F grain-boundary diffusion in fcc Al along the Σ5 (210)[001] symmetric tilt boundary / DFT-PBEsol (remark: the same calculation in r2SCAN missed its lab check) / migration energy of the substitutional fluorine–aluminum vacancy complex along [001] 0.49 eV / migration energy of the substitutional fluorine–aluminum vacancy complex along [12̄0] 0.49 eV / migration activation energy E_m of the F interstitial along [001] 0.22 eV / migration activation energy E_m of the F interstitial along [12̄0] 0.35 eV